Simulation summary

HSEsol run on InGa4Sb2P3 (Cm) finished: theoretical band gap = 1.14 eV
PBEsol run on wolframite-type ScNbO4 (P2/c), +2% biaxial strain in the (001) plane finished: lowest optical phonon at the zone centre (negative if imaginary) = 130.4 cm⁻¹, mean electronic relative permittivity = 5.439, long-wavelength refractive index (mean over directions) = 2.332
r2SCAN run on MgAg2SiSe4 (Pmn21) finished: energy of formation = -0.62 eV per atom
SCAN+rVV10 run on 211 MAX phase Ta2AlC, under biaxial strain of -1.2% in the (10-10) plane finished: volume = 13.8 Å³ per atom